Calculated properties

[PBEsol on r2SCAN+rVV10 geometries] polar o-phase (Pca21) Hf0.5Zr0.5O2 (111) film with 3 layers of metal ions and vacuum on both sides, Ps along c, interleaved Hf and Zr atomic layers, H⁺(ads) on the negative surface and OH⁻(ads) on the positive, 1 each per 45 Å² cell (remark: not checked against measurements; sensitive to the arrangement of H): vacuum level at the polarization's positive face minus that at its negative face = 0.41 eV
[r2SCAN+rVV10] a free-standing (001) film of 2 cation layers cut from polar orthorhombic (Pca21) HfO2, polar axis c, with 1 × (OH⁻ added on the positive face and H⁺ added on the negative face) per 26 Å² cell (remark: not checked against measurements; sensitive to the arrangement of H): vacuum level at the polarization's positive face minus that at its negative face = 0.31 eV
[r2SCAN on r2SCAN+rVV10 geometries] polar o-phase (Pca21) ZrO2 (011) film with 8 layers of metal ions and vacuum on both sides, c as the polar axis, uptake of 4 H2O per surface plus transfer of 1 H⁺ from the positive to the negative surface, cell area 38 Å² (remark: not checked against measurements; some molecules are loosely bound and turn easily; sensitive to the arrangement of H): vacuum level at the polarization's positive face minus that at its negative face = 0.94 eV